[r²SCAN+rVV10] monoclinic MoAu2Pd2Te5 (space group C2/m, No. 12): net magnetic moment = 0.00 μB/atom
[r2SCAN] cubic AlIrZrMg (space group F-43m, No. 216): density = 8.41 g/cm³, energy above competing phases = 52 meV/atom, cohesive energy = 5.25 eV/atom